SevenNet-l3i5 (machine-learned potential) run on Gd2La2O3N in Pm, monoclinic finished: B_0 = 147 GPa
PBEsol+U run on LaMnBiO6 in P312, trigonal (remark: not the ground state; doubtful) finished: hole effective mass (harmonic mean over directions) = 2.582 m₀
vdW-DF2 run on KInC2O6 in R-3, rhombohedral finished: theoretical lowest direct bandgap = 3.454 eV
PBEsol run on Pb2GeSi9 in P3m1 finished: lowest ω_opt(Γ) (< 0 if imaginary) = 25.90 cm^-1
HSE06 run on Sc6Al2CO in Fm-3m, cubic finished: theoretical band gap E_g = 0.00 eV
LDA run on LiZrIrGe in F-43m finished: electron band mass = 0.46 m₀
MACE-MPA-0 (machine-learned potential) run on Na2GeBr4 in Cmmm, orthorhombic finished: lowest ω_opt(Γ) (< 0 if imaginary) = -56.14 cm^-1
MACE-MPA-0+D3(BJ) (machine-learned potential) run on C2BiO3 in C2/m, monoclinic, biaxially strained by -2.4% in the (100) plane, cell otherwise fixed (remark: without LO-TO splitting) finished: highest Γ-point phonon frequency = 1768 cm^-1